DFT results

MoSi6PSe8S8 (P1) / r²SCAN+rVV10 / E$_{f}$ -0.5 eV atom⁻¹